First-principles data

Within transition-state theory on ωB97M-V//r2SCAN+rVV10 with a CCSD(T) cluster correction, the reaction O-SiH2(NHtBu)* + NH3 → O-SiH2(NH2)* + tBuNH2 (co-reactant's ligand exchange; following O-H* + SiH2(NHtBu)2 → O-SiH2(NHtBu)* + tBuNH2; the grafted Si is bonded to one O of the surface) on α-cristobalite SiO2(101) with 4.9 single silanols per nm² (1.63 nm² cell) (remark: r2SCAN+rVV10 missed its lab check on barriers; a higher saddle may lie on the way; a lower path may exist; the products lie above the transition state) is found to have a log10(rate/s⁻¹) per free site from the gas at 1 Torr, 100 °C of -4.5, a log10(rate/s⁻¹) per free site from the gas at 1 Torr, 200 °C of -3.3, a log10(rate/s⁻¹) per free site from the gas at 1 Torr, 300 °C of -2.6, a log10(rate/s⁻¹) per free site from the gas at 1 Torr, 400 °C of -2.0, a log k (base 10, s⁻¹) referenced to the adsorbed state, T = 100 °C of -1.2 and a log k (base 10, s⁻¹) referenced to the adsorbed state, T = 200 °C of 1.5. Within r2SCAN+rVV10, the reaction PH3(g) → PH2* + H* (dissociative adsorption) at the two atoms of one dimer (bare Si and bare Si) on bare Si(001)-(2×1) surface, biaxial strain +1.5% (2.44 nm² slab cell) is found to have a zero-point vibrational energy (ZPVE) correction to the barrier height, measured from the adsorbed state of -0.10 eV, a change in the transition-state energy on including ZPE, versus separated reactants of 0.00 eV, a ΔE_ZPE of adsorption, prior to reaction of 0.10 eV and a ΔE_ZPE of the product state, referenced to the separated reactants of 0.06 eV. Within r2SCAN+rVV10, a neutral Ga atom on Si's site in hydrogen-passivated silicon (001) 2×1 surface at +3.0% strain parallel to the surface (2.51 nm² slab cell) (remark: this method missed its lab check) is found to have an E_seg(9→1), top layer, negative = favourable of 0.35 eV, an energy change on moving the atom from the ninth to the second layer of 0.11 eV, an E_seg(9→3), inter-row site, negative = favourable of -0.13 eV, a segregation energy from layer 9 to layer 3 (beneath a dimer row), negative if favorable of 0.23 eV, a segregation energy from the ninth to the fourth atomic layer (between the dimer rows), negative if favourable of -0.07 eV and a segregation energy from the ninth to the fourth atomic layer (under a dimer row), negative if favourable of 0.14 eV. Within B3LYP-D4/C-PCM, the aqueous oxidation of the Ge-Si bond of Ge(SiH3)(OH)2-SiH3 (a cluster model of SiGe) by H2O2 with HCl (3 further explicit waters, etchant at 1 mol/L, its parts already together, multistep oxidation) (remark: this method missed its lab check; ωB97M-V's barriers for Ge and SiGe are far above those from measured etch rates) is found to have an increase in Gibbs energy at 25 °C across the pair of points setting the barrier in ωB97M-V of 69.9 kJ mol⁻¹. Within harmonic transition-state theory on RPBE//rev-vdW-DF2, the reaction Ru(C6H6)(chd)* → Ru(chd)* + C6H6* on Ru/Si-terminated CsCl-type RuSi(110) (chd: 1,3-cyclohexadiene) (remark: only an estimate, as no saddle converged) is found to have a base-10 logarithm of the per-site reverse rate constant in s⁻¹ at 300 °C and unit coverages of -16.7 and a base-10 logarithm of the reactive sticking coefficient at 300 °C of -32.5. P_{Ge} in tetragonal germanium oxide (+1 charge state, 1 × 10²⁰ defects per cm³, excluding scattering by free carriers, isotropic average) was studied in PBEsol (partly with r2SCAN force constants) + T-matrix and Boltzmann transport (remark: the same calculation in r2SCAN missed its lab check on dopants that give free carriers; the defect's scattering is probably a little low), where its relative decrease in lattice thermal conductivity κL at room temperature equals 11 % and its additional thermal resistivity at room temperature equals 2.9 m K/kW. Within DFT (PBEsol), Cl replacing Cu at the metastable configuration of the θ-CuAl2 Σ5 (310)[001] symmetric tilt GB (1 solute atom per 0.91 nm²) (remark: not checked against measurements; a lower structure may exist; the solute relaxes over 1 Å off that site) is found to have a segregation energy at the most stable site, relative to a substitutional site in bulk CuAl2 (negative = favorable segregation) of -1.74 eV. the reactant complex of the gas-phase reaction HfCp2Cl2 + SiH(OSiH3)3 → Hf(Si(OSiH3)3)CpCl2 + CpH (singlet; second reactant: a molecular model of a hydride; surface modeled: silica) was studied in r2SCAN-D4//ωB97X-D3(BJ) (remark: not checked against measurements), where its enthalpy relative to the separated reactants at 298 K equals -22.9 kJ mol⁻¹. Within PBEsol on rescaled r2SCAN geometries, H bound to the Al vacancy in AlOs (Pm-3m, No. 221) (remark: not checked against measurements; the lone vacancy reconstructs, with one Os atom moved from its own site to a site of Al) is found to have a log10 of the vacancy concentration per host atom required to trap 50% of the H at 100 °C of -12.1, a log10 of the vacancy concentration per host atom required to trap 50% of the H at 400 °C of -6.7 and a log10 of the vacancy concentration per host atom required to trap 50% of the H at 800 °C of -4.2. Within PBE0-D3(BJ)//ωB97X-D3(BJ), the gas-phase oxidative addition RhCp(CO) + H2O → RhHCp(OH)(CO) (remark: the same calculation in ωB97M-V missed its lab check on activation energies) is found to have a H(TS) − H(separated reactants) at 298 K on the singlet (S = 0) surface of 11.9 kJ mol⁻¹. The reaction ZnCl* + F* → Zn vacancy + ZnFCl(g) at a top Zn atom (originally bonded to 4 F and 1 O) on fluorinated w-ZnO(10-10) (11.9 F/nm²) (lateral cell area of 1.34 nm²) was studied in RPBE//r2SCAN+rVV10 (remark: not checked against measurements; the surface is metastable, as it has a lower form), where its energy change on desorption of the etch product equals 1.15 eV. Within optB88-vdW//rev-vdW-DF2, SiH2 on Ir(211) (remark: the same calculation in rev-vdW-DF2 missed its lab check; some starts fell apart, so it may be short-lived) is found to have an E_f (vs. SiH4(g), H2(g)) of -1.83 eV. The Hf vacancy in monoclinic hafnium dioxide (N_defect = 1e20 cm^-3, charge state -4, free-carrier scattering omitted) was studied in r2SCAN + T-matrix and Boltzmann transport (remark: this method missed its lab check on dopants that give free carriers; the defect's scattering is probably a little low; the change in the bonds probably reaches beyond the atoms calculated; the host's anharmonic force constants fit less well than usual; a lower structure may have been missed; this charge state may not be the stable one), where its average rate of phonon scattering by defects at 1.5 THz equals 29 ns⁻¹, its average rate of phonon scattering by defects at 2 THz equals 110 ns⁻¹, its average rate of phonon scattering by defects at 3 THz equals 140 ns⁻¹, its average rate of phonon scattering by defects at 4 THz equals 120 ns⁻¹, its average rate of phonon scattering by defects at 6 THz equals 150 ns⁻¹ and its average rate of phonon scattering by defects at 8 THz equals 160 ns⁻¹. Within HSE06 on r2SCAN geometries, an O atom (neighbours Zn at 1.90 Å (which has 4 O), In at 2.08 Å (4 O), In at 2.15 Å (5 O); 3.02 Å from the defect) at an O vacancy (charge +1; the missing O was bonded to 1 In and 2 Zn; nearest metals In at 1.9 Å, Zn at 2.4 Å, Zn at 2.7 Å, Ga at 3.2 Å and Ga at 3.4 Å) in InGaZnO4 (amorphous, low density, 4.75 g/cm³) (remark: a learned potential made the glass; this form is never the stable one in HSE06) is found to have a l = 0 component of the spin population in the atom's PAW augmentation sphere of 0.011 electrons and a p-electron spin moment of the atom within its PAW sphere of 0.071 electrons. Within r2SCAN+rVV10, the reaction MoOCl4 → MoOCl3* + Cl* (dissociative adsorption) on clean Cu(111) (0.88 nm² slab cell) (remark: this method missed its lab check on barriers; a higher saddle may lie on the way; the saddle covers only a later part of the step) is found to have an E_act, measured from the start of the reaction coordinate of 0.01 eV, a transition-state energy relative to the separated reactants of -3.09 eV and a reverse activation energy of 0.08 eV. The etch step (*Cl)2(*N)GaCl → the surface without it + GaCl3(g) (GaCl3 leaving; once the site has reacted with 3 Cl2) on adsorbate-free GaN(10-10) (periodic slab with a lateral area of 0.99 nm²) was studied in RPBE//r2SCAN+rVV10 (remark: not checked against measurements), where its energy of reaction to form the isolated products equals 0.37 eV and its desorption energy of the gas-phase product equals 1.40 eV. Within RPBE, H2O2 on the bare molybdenum (110) surface (coverage 0.89 per nm², reacted: split into 2 × OH (on Mo), 1 O-O bond opened) is found to have a shortest bond from adsorbate O to surface Mo of 2.16 Å. Within a mean-field microkinetic model on optB88-vdW//rev-vdW-DF2 (worse than guessing on published processes), thermal ALD cycle [RhCl(PF3)2]2/purge/Zn(C2H5)2/purge for Rh growth on Rh(111) (doses: 10 Pa for 2 s then 100 Pa for 10 s, with 5 s purges) (remark: this model missed its lab check; saturation is unsure, as dense layers rebuild the surface; unlimited, CVD-like growth from an endless supply of gas, with solid C favoured) is found to have a net number of Rh atoms deposited per unit area per cycle at 300 °C of 33 atoms/nm² and a net number of Rh atoms deposited per unit area per cycle at 400 °C of 2.2 atoms/nm². Within LC-ωPBE-D3(BJ)/SMD//B3LYP-D4 with no outer waters, the aqueous conversion of [RuF(OH)3(H2O)2] (octahedral, triplet) to [RuF(OH)3(H2O)] (trigonal bipyramidal, singlet) (balanced with H2O(l)) (remark: not checked against measurements) is found to have a change in standard Gibbs free energy at 25 °C of 12.6 kJ mol⁻¹. antipolar orthorhombic (Pbca) ZrO2 with Y on 6.25% of the cation sites, compensating vacancies on 1.56% of the O sites and uncompensated vacancies on 3.12% of the O sites (stress-free, one quasi-random Zr30Y2O61 cell) was studied in r2SCAN+rVV10 (remark: not checked against measurements), where its shortest lattice parameter of the pseudocubic cell equals 5.046 Å, its pseudocubic lattice parameter bpc, with apc ≤ bpc ≤ cpc equals 5.095 Å and its length of the longest pseudocubic cell edge equals 5.260 Å. Cu segregated at the Σ3 (112)[1-10] symmetric tilt grain boundary in fcc Al (1 solute atom per 0.78 nm²) was studied in RPBE (remark: the same calculation in r2SCAN missed its lab check), where its segregation energy at the preferred site with respect to the substitutional position in bulk Al (negative = exothermic) equals -0.20 eV. Within PBEsol + Boltzmann transport with a constant mean free path, Nb5B6 (Cmmm, No. 65) (after r2SCAN structural relaxation, unit cell with a < c < b) (remark: not checked against measurements) is found to have a transverse Lorentz-force magnetoresistance Δρ/ρ (mean over three axes, B × MFP = 100 T nm) of 2.2 %, a transverse Lorentz-force magnetoresistance Δρ/ρ (mean over three axes, B × MFP = 1000 T nm) of 53 %, an orbital magnetoresistance with field parallel to current (average of three axes, B times mean free path = 100 T nm) of 0.96 % and an orbital magnetoresistance with field parallel to current (average of three axes, B times mean free path = 1000 T nm) of 16 %. the gas-phase reaction Ru(C2H5)Cp(CO)2 + Si(NH2)4 → Ru(NH2)Cp(CO)2 + Si(NH2)3(CH2CH3) (second reactant: a molecular model of an amino group; surface modeled: silicon nitride) was studied in ωB97X-D3(BJ), where its entropy of reaction at 298 K and 1 bar equals 40.2 J/(mol K) and its ΔZPE_rxn equals -4.2 kJ mol⁻¹. Within DFT (r2SCAN), nitrogen substituting for oxygen in amorphous gallium zinc oxide with Ga:Zn = 1:5 (charge +1, as N bonded to an O, with O bonded to Zn at 2.01 Å, Zn at 2.17 Å, and N bonded to Zn at 1.87 Å, Zn at 2.03 Å, Zn at 2.08 Å) (remark: a learned potential made the glass; the holes would rather be in the valence band) is found to have a bond length d(O-N) of 1.534 Å, a highest harmonic vibrational frequency of the defect atoms (host fixed) of 768 cm⁻¹, a Bader partial charge on that oxygen of -0.85 e and a Bader partial charge on that nitrogen of -0.88 e.